| compound | case | theory | remark | energy of the defect at the boundary minus that of the same defect in bulk CuAl2 [eV] |
|---|---|---|---|---|
| diffusion of the interstitial O along the coincidence interface of Al-terminated θ-CuAl2(001) with two sheets of graphene | cell matching 3:20, misorientation 15°, strain on graphene 3.5%/-0.4% | rev-vdW-DF2 | the same calculation in r2SCAN missed its lab check; an idealized interface | -0.41 |
| diffusion of the Al vacancy along the coincidence interface of Al-terminated θ-CuAl2(001) with Ta-terminated WC-type TaN(0001) | coincidence-site match of 3:15 surface cells, θ = 15°, TaN strain 0.1%, -3.7% | GGA-PBEsol | the same calculation in r2SCAN missed its lab check; an idealized interface | -0.92 |